Computed values

Zn3ScAlO6 (R3m), for T = 600 K | r2SCAN meta-GGA | median group speed of heat-carrying modes in the direction of poorest heat conduction 2.8 km s⁻¹ | median lifetime of the phonons responsible for heat conduction along the hardest heat-flow direction 18 ps
SrGd2O4 (Pnma), at 300 K | r2SCAN meta-GGA | median velocity of phonons carrying heat along the best-conducting direction 1.9 km s⁻¹ | median lifetime of heat-carrying phonons along the direction of highest thermal conductivity 3.9 ps
ordered W0.75Mo0.25SeS (P-6m2), for T = 600 K | r2SCAN+rVV10 | median velocity of phonons carrying heat along the best-conducting direction 2.4 km s⁻¹ | median lifetime of heat-carrying phonons along the direction of highest thermal conductivity 27 ps
Na2Cu2TeO6 (C2/m), for T = 600 K | r2SCAN meta-GGA | median group speed of heat-carrying modes in the direction of poorest heat conduction 1.8 km s⁻¹ | median lifetime of the phonons responsible for heat conduction along the hardest heat-flow direction 5.0 ps
YZnSbO (P4/nmm), for T = 300 K | r2SCAN meta-GGA | median group speed of heat-carrying modes in the direction of poorest heat conduction 2.0 km s⁻¹ | median lifetime of the phonons responsible for heat conduction along the hardest heat-flow direction 26 ps
Cu2HfTe3 (C2/m), at 300 K | r2SCAN meta-GGA | median velocity of phonons carrying heat along the best-conducting direction 1.4 km s⁻¹ | median lifetime of heat-carrying phonons along the direction of highest thermal conductivity 21 ps
zirconium monosulfide (P4/nmm), for T = 600 K | r2SCAN meta-GGA | median velocity of phonons carrying heat along the best-conducting direction 2.4 km s⁻¹ | median lifetime of heat-carrying phonons along the direction of highest thermal conductivity 1.3 ps
HfSnS4 (P2/m), at 300 K | r2SCAN+rVV10 | median group speed of heat-carrying modes in the direction of poorest heat conduction 1.3 km s⁻¹ | median lifetime of the phonons responsible for heat conduction along the hardest heat-flow direction 48 ps
Na2PtO2 (Immm), for T = 300 K | r2SCAN meta-GGA | median group speed of heat-carrying modes in the direction of poorest heat conduction 1.7 km s⁻¹ | median lifetime of the phonons responsible for heat conduction along the hardest heat-flow direction 20 ps
ScSiTe3 (P-31m), for T = 300 K | r2SCAN+rVV10 | median group speed of heat-carrying modes in the direction of poorest heat conduction 1.0 km s⁻¹ | median lifetime of the phonons responsible for heat conduction along the hardest heat-flow direction 44 ps
tetradymite-type Sb2Te2Se, for T = 300 K | r2SCAN+rVV10 | median velocity of phonons carrying heat along the best-conducting direction 1.3 km s⁻¹ | median lifetime of heat-carrying phonons along the direction of highest thermal conductivity 11 ps
CsYCdSe3 (Cmcm), for T = 600 K | r2SCAN+rVV10 | median group speed of heat-carrying modes in the direction of poorest heat conduction 0.88 km s⁻¹ | median lifetime of the phonons responsible for heat conduction along the hardest heat-flow direction 5.0 ps
PtGeSe4 (C2/m), for T = 300 K | r2SCAN+rVV10 | median group speed of heat-carrying modes in the direction of poorest heat conduction 1.2 km s⁻¹ | median lifetime of the phonons responsible for heat conduction along the hardest heat-flow direction 96 ps
BaSrAs4 (Pm), at 300 K | r2SCAN+rVV10 | median group speed of heat-carrying modes in the direction of poorest heat conduction 1.2 km s⁻¹ | median lifetime of the phonons responsible for heat conduction along the hardest heat-flow direction 13 ps
BaSm2S4 (Pnma), at 600 K | r2SCAN+rVV10 | median group speed of heat-carrying modes in the direction of poorest heat conduction 1.4 km s⁻¹ | median lifetime of the phonons responsible for heat conduction along the hardest heat-flow direction 9.0 ps
sanbornite (barium disilicate), for T = 600 K | r2SCAN meta-GGA | median group speed of heat-carrying modes in the direction of poorest heat conduction 2.1 km s⁻¹ | median lifetime of the phonons responsible for heat conduction along the hardest heat-flow direction 3.6 ps
terbium metaborate (Pbcn), for T = 300 K | r2SCAN meta-GGA | median velocity of phonons carrying heat along the best-conducting direction 2.8 km s⁻¹ | median lifetime of heat-carrying phonons along the direction of highest thermal conductivity 4.2 ps
TlCoPaS3 (Cmcm), for T = 300 K | r2SCAN meta-GGA | median velocity of phonons carrying heat along the best-conducting direction 1.3 km s⁻¹ | median lifetime of heat-carrying phonons along the direction of highest thermal conductivity 3.4 ps
LaZnSbO (P4/nmm), for T = 600 K | r2SCAN meta-GGA | median velocity of phonons carrying heat along the best-conducting direction 1.8 km s⁻¹ | median lifetime of heat-carrying phonons along the direction of highest thermal conductivity 3.0 ps
BaAu2P4 (Fddd), for T = 300 K | r2SCAN meta-GGA | median group speed of heat-carrying modes in the direction of poorest heat conduction 1.1 km s⁻¹ | median lifetime of the phonons responsible for heat conduction along the hardest heat-flow direction 18 ps
gallium oxychloride (Pmmn), for T = 300 K | r2SCAN+rVV10 | median velocity of phonons carrying heat along the best-conducting direction 3.7 km s⁻¹ | median lifetime of heat-carrying phonons along the direction of highest thermal conductivity 22 ps
CaAgAsO4 (Cmcm), at 300 K | r2SCAN meta-GGA | median velocity of phonons carrying heat along the best-conducting direction 2.4 km s⁻¹ | median lifetime of heat-carrying phonons along the direction of highest thermal conductivity 2.5 ps
BaMgAsF (P4/nmm), at 300 K | r2SCAN meta-GGA | median velocity of phonons carrying heat along the best-conducting direction 1.5 km s⁻¹ | median lifetime of heat-carrying phonons along the direction of highest thermal conductivity 8.9 ps
La2OSe2 (Pnma), for T = 600 K | r2SCAN+rVV10 | median velocity of phonons carrying heat along the best-conducting direction 1.6 km s⁻¹ | median lifetime of heat-carrying phonons along the direction of highest thermal conductivity 3.8 ps
Ge2S3 (Pnma), for T = 300 K | r2SCAN+rVV10 | median velocity of phonons carrying heat along the best-conducting direction 2.2 km s⁻¹ | median lifetime of heat-carrying phonons along the direction of highest thermal conductivity 5.3 ps
stibivanite-2M (VSb2O5), for T = 300 K | r2SCAN+U | median velocity of phonons carrying heat along the best-conducting direction 1.9 km s⁻¹ | median lifetime of heat-carrying phonons along the direction of highest thermal conductivity 7.3 ps
CeSe2Br2 (C2/m), for T = 300 K | r2SCAN+rVV10 | median velocity of phonons carrying heat along the best-conducting direction 1.1 km s⁻¹ | median lifetime of heat-carrying phonons along the direction of highest thermal conductivity 8.7 ps
yttrium thiophosphate (P-1), for T = 600 K | r2SCAN+rVV10 | median group speed of heat-carrying modes in the direction of poorest heat conduction 1.3 km s⁻¹ | median lifetime of the phonons responsible for heat conduction along the hardest heat-flow direction 11 ps
Sr2InGaO5 (Cmc21), for T = 600 K | r2SCAN meta-GGA | median group speed of heat-carrying modes in the direction of poorest heat conduction 1.8 km s⁻¹ | median lifetime of the phonons responsible for heat conduction along the hardest heat-flow direction 4.1 ps
CaNiRuO6 (C2), at 600 K | r2SCAN+U | median velocity of phonons carrying heat along the best-conducting direction 2.9 km s⁻¹ | median lifetime of heat-carrying phonons along the direction of highest thermal conductivity 2.3 ps
RhSbS4 (C2/m), for T = 600 K | r2SCAN+rVV10 | median group speed of heat-carrying modes in the direction of poorest heat conduction 1.6 km s⁻¹ | median lifetime of the phonons responsible for heat conduction along the hardest heat-flow direction 43 ps
Ba3Cu2O4F2 (I4/mmm), for T = 300 K | r2SCAN meta-GGA | median group speed of heat-carrying modes in the direction of poorest heat conduction 2.1 km s⁻¹ | median lifetime of the phonons responsible for heat conduction along the hardest heat-flow direction 16 ps